{"formula": "tetragonal MoNi", "sg": "P4/nmm", "xc": "HISS", "theoretical energy gap [eV]": 0.00}
{"formula": "trigonal Bi2Cd2Sr", "sg": "P-3m1", "xc": "PET-MAD-S 1.6 (machine-learned potential)", "B0 [GPa]": 36}
{"formula": "tetragonal CuI4Tl", "sg": "I-4", "xc": "HSE06", "theoretical Eg^dir [eV]": 1.276}
{"formula": "trigonal InLiTe2", "sg": "P-3m1", "case": "at 4 GPa", "xc": "PBE0+SOC", "theoretical energy gap [eV]": 1.15, "measured": "InLiTe2 (chalcopyrite, I-42d) at ambient pressure: band gap 1.46 eV"}